Formula & System & Theory & Remark & Core-level Zr 3d5/2 binding-energy shift (relative to Zr bonded to 3 N and 5 C in gaseous ZrCp(NMe2)3, after adding the adsorbate-free surface's work function) [eV] \\
\hline
bare NiSi(010), in the setting Pnma, whose b is the shortest axis & Zr atom (bonded to 3 N and 5 C, and to Si and Ni of the surface) of intact adsorbed ZrCp(NMe2)3, coverage 0.44 per nm² & PBEsol ΔSCF on r2SCAN+rVV10 geometries & not checked against measurements; the thin slab distorts; the surface is metastable, as it has a lower form; partly dissociated, with a bond stretched by over 18%; less sure for a transition metal in a compound & 0.18 \\